Computed values

Compound, System, Method, Remark, Result
InGaZnO4 quenched into the amorphous state at 270 K ps⁻¹, "O atom (bonded to 3 In and 1 Ga; 2.75 Å from the defect) at an O vacancy with one H 2.3 Å away (charge -1; as H on metal; the missing O was bonded to 2 In and 2 Zn; the metals nearest to the vacant site are Zn at 1.6 Å, In at 1.8 Å, Zn at 1.9 Å, In at 2.3 Å and Ga at 3.4 Å)", DFT (r2SCAN), "not checked against measurements; a learned potential made the glass; it may ionize in a larger cell; metals trap two of the electrons, and in HSE06 such forms are almost never as stable as charge +1; without the cell's charged background, about 0.2 eV higher per unit of positive charge; with the core hole its sign may differ", initial-state chemical shift of the O 1s binding energy from its mean in the defect-free film 0.12 eV; initial-state ΔBE(O 1s) vs. the same atom without the defect 0.10 eV
the aqueous cleavage of the Si-N bond of Si(OH)3-NHSi(NH2)3 (a cluster model of silicon nitride) by water (helped by H3PO4), "3 further explicit waters, etchant at 1 mol/L, associative path", B3LYP-D4/C-PCM, this method missed its lab check; ωB97M-V's Si-N barriers are far below those from measured etch rates, increase in Gibbs energy at 25 °C across the pair of points setting the barrier in ωB97M-V 82.9 kJ/mol